First-principles data

crystal & space group & case & method & result \\
\hline
ZrTaMo$_2$S$_8$ & Pmm2 & tungsten substitutional on molybdenum (site 1 of 2), 1/4 substitution & HSE06+D3(BJ) & energy of substitution 0.07 eV \\
Fe$_2$Co$_3$PtNi$_2$ & Cmmm & - & PBEsol & magnetic moment per atom 1.48 Bohr magnetons per atom \\
In$_2$AlP$_3$(010) slab & Cm & 18.3 Å thin film & HSE06 & calculated E$_g$^dir 2.171 eV \\
MgAg$_2$GeTe$_4$(100) slab & I$\bar{4}$2m & 12.7 Å thin film & SevenNet-l3i5 (machine-learned potential) & specific surface energy 0.28 J/m^2 \\